α-cristobalite SiO2(101) with 4.9 F per nm², etch step (*O)SiF3 + CF4(g) → *OCF3 + SiF4(g) (CF4 breaking the last Si-O back bond; once the site has reacted with 2 HF), 1.63 nm² cell by r2SCAN+rVV10 (remark: charges from the smooth valence density) => Bader charge QB (reacting Si, TS) 3.30 e, Bader charge QB (reacting O, TS) -1.57 e, Bader charge QB (reacting C, TS) 2.65 e, Bader charge QB (reacting F, TS) -0.84 e
bare Ru(0001), Si atom (in Cl2Si; bonded to 2 Cl, and to 3 Ru of the surface) of reacted SiH2Cl2 (split into Cl2Si (on Ru) and 2 × H (on Ru)), coverage 0.99 per nm² by PBEsol ΔSCF on r2SCAN+rVV10 geometries (remark: not checked against measurements; other products may be lower) => Si 2p3/2 core-level shift (CLS) referenced to Si with 2 H and 2 Cl neighbors in the free SiH2Cl2 molecule, with the adsorbate-free substrate's work function added -3.29 eV
amorphous InGaZnO4 of low density (5.24 g/cm³), Zn atom (bonded to 4 O; 3.68 Å from the defect) at interstitial H (charge -1; as H on metal; nearest metals In at 1.8 Å, In at 2.8 Å, Ga at 3.0 Å, Zn at 3.2 Å and In at 3.3 Å) by LAK on r2SCAN geometries (remark: such values missed their lab check; a learned potential made the glass; usually not the lowest form at this charge; includes a lasting rearrangement of the glass) => ⁶⁷Zn quadrupole coupling constant (C_Q) -19.1 MHz
bare Si(100), with buckled dimers (p(2×2)), one impact of a neutral 12 eV He atom, incident along the normal, aimed at a point 0.1 Å from the middle of the widest gap between the top atoms, on a line that passes 2.00 Å from Si 1.4 Å below the top and 0.10 Å from Si 2.7 Å below the top, slab at 0 K, depths below the host's highest atom, negative above it by r2SCAN molecular dynamics (remark: one trajectory, not a mean) => PE gain (t = 79.4 fs) 2.54 eV
nickel monoaluminide (space group Pm-3m), silver substituting for nickel (Ag_Ni) by RPBE on r2SCAN geometries (remark: not checked against measurements) => solution energy of Ag relative to bulk Ag and bulk Ni 1.68 eV
noncentrosymmetric orthorhombic Pca2₁ polymorph of HfO2, clamped to the polar phase's (011) plane at 0% biaxial strain, in its own lowest orientation by r2SCAN+rVV10 => average QTAIM atomic charge of Hf 2.73 e, average QTAIM atomic charge of O -1.37 e